First-principles data

| compound | space group | case | functional | result |
|---|---|---|---|---|
| ordered In$_{0.25}$Al$_{0.75}$P | P-43m | interstitial sodium ($\mathrm{Na_{i}}$), ordered phase of the alloy | r²SCAN | Q$_{Bader}$(Na), q = +1 0.78 e |
| ferroelectric lithium tantalate | - | sodium-for-tantalum substitution (NaTa) | r²SCAN | Q$_{Bader}$(Na), q = 0 0.86 e; Q$_{Bader}$(Na), q = -4 0.86 e |